| Crystal | System | Theory | Remark | ¹⁷O NMR quadrupolar coupling parameter C_Q [MHz] |
|---|---|---|---|---|
| InGaZnO<sub>4</sub> in the amorphous phase | O atom (bonded to 1 In and 3 Zn; 3.25 Å from the defect) at interstitial H (charge -1; as H on metal; nearest metals Ga at 1.7 Å, Zn at 1.7 Å, Zn at 2.8 Å, Ga at 3.1 Å and Zn at 3.2 Å) | HSE06 on r2SCAN geometries | such values missed their lab check; a learned potential made the glass; usually not the lowest form at this charge | 2.88 |